First-principles data

Calculations on Sr5Sc12TeSe24 (space group P1) with HSEsol yield a density of 4.44 g/cc and an E$_{hull}$ (compound itself excluded from the hull) of 55 meV per atom.
Calculations on Na$_{2}$SbOF$_{5}$ (space group Pca2$_{1}$, No. 29) with r2SCAN+rVV10 yield a density of 3.78 g/cc and an atomization energy per atom of 3.98 eV/atom.
With r2SCAN+rVV10, we obtain for CsMo$_{3}$Te$_{3}$ (space group P6$_{3}$/m, No. 176) a density of 6.53 g/cc, an E$_{hull}$ (compound itself excluded from the hull) of -48 meV per atom, an atomization energy per atom of 4.36 eV/atom and a total density of states (TDOS) at E$_{F}$ of 0.12 per eV per atom.
Calculations on Y$_{15}$CuTi$_{15}$MoO$_{56}$ (space group C2, No. 5) with r2SCAN meta-GGA yield a density of 5.01 g/cc, an E$_{hull}$ (compound itself excluded from the hull) of 17 meV per atom and an atomization energy per atom of 6.94 eV/atom.